{"formula": "chlorinated monoclinic HfO2(-111), with 2.3 terminal Cl and 6.9 bridging Cl per nm²", "case": "etch step *HfCl3 + HF(g) → *HfCl3-F + H (on 1 O) (HF splitting its H-F bond), 1.31 nm² cell", "xc": "r2SCAN+rVV10", "remark": "not checked against measurements; includes the strain of a crowded layer", "binding energy of the reactant on the surface before reaction (negative if bound) [eV]": -0.38, "reaction energy with the separated reactants as the zero of energy [eV]": 0.29, "reaction energy of the same dissociation from separated reactants to the lowest-energy product found (bonding may differ from the equation) [eV]": -0.54}
{"formula": "Hf on S's site in free-standing monolayer 1T-HfS2", "xc": "DFT-HSE06", "remark": "a further charge may be stable; a charge is only barely stable", "thermodynamically stable charge state with the Fermi level at mid-gap [e]": 2, "most positive thermodynamically stable charge [e]": 2, "stable charge state, min. [e]": -1}
{"formula": "CH₃CHI adsorbed on the Rh (111) facet", "xc": "RPBE//rev-vdW-DF2", "remark": "the same calculation in rev-vdW-DF2 missed its lab check; some starts fell apart, so it may be short-lived", "formation energy taking CH₄(g), HI(g) and H₂(g) as reference states [eV]": 3.27}
{"formula": "the reaction CH3C(C)CHC(CH2)CH3* + O* → CH3C(C)CHC(CH)CH3* + OH* on Ru(0001)", "xc": "harmonic transition-state theory on r2SCAN+rVV10//rev-vdW-DF2", "remark": "the same calculation in rev-vdW-DF2 missed its lab check on barriers", "log10 of the forward rate constant in s⁻¹ at 200 °C, per site at unit coverages": -2.7, "log10 of the forward rate constant in s⁻¹ at 300 °C, per site at unit coverages": 0.1, "log10 of the forward rate constant in s⁻¹ at 400 °C, per site at unit coverages": 2.1, "log10 of the reverse rate coefficient in s⁻¹ per surface site at 300 °C, for unit coverages of the reacting species": 1.1}